Within r²SCAN, Ca2RhSnO6 [P21/c, no. 14] is found to have an electron effective mass m* of 9.50 m_e.

Within r²SCAN+rVV10, C11H15ClN4O [P-1] is found to have an electron effective mass m* of 24.00 m_e.